Simulation summary

Sb at the Σ5 (310)[001] symmetric tilt grain boundary in bcc Mo (substituting for Mo 2.1 Å from the boundary plane, one solute atom per 0.78 nm²) was studied in r2SCAN (remark: this method missed its lab check), where its segregation energy from substitutional solution in bulk molybdenum (negative when the solute is bound) equals -0.38 eV. Within r2SCAN, ruthenium at the coincidence-lattice interface between Mo(110) and the Si-terminated (111) face of cubic 3C-SiC (on the most strongly compressed Mo site, 0.84 nm²/solute, 6:5 matched surface cells, rotated 19.5°, SiC strained by 2.3%/0.2%) (remark: not checked against measurements; an idealized interface, with no sites tried inside the SiC) is found to have a segregation energy from substitutional solution in bulk molybdenum (negative when the solute is bound) of -0.45 eV. nickel at the coincidence-lattice interface of molybdenum (110) with the tantalum-terminated (0001) face of WC-type TaN (on the most strongly compressed Mo site, 1.05 nm²/solute, 15:14 matched surface cells, rotated 0.4°, TaN strained by 1.4%/-0.7%) was studied in r2SCAN (remark: not checked against measurements; an idealized interface, with no sites tried inside the TaN), where its segregation energy from substitutional solution in bulk molybdenum (negative when the solute is bound) equals 0.21 eV. Within r2SCAN, Pt at the coincidence boundary between Mo (110) and TiN (001) (lowest-energy interstitial position, area per solute 0.84 nm², commensurate at 12:10 surface cells, twist angle of 26.2°, in-plane strains of -1.9% and -4.1% in TiN) (remark: not checked against measurements; an idealized interface, with no sites tried inside the TiN) is found to have a segregation energy from substitutional solution in bulk molybdenum (negative when the solute is bound) of -0.99 eV.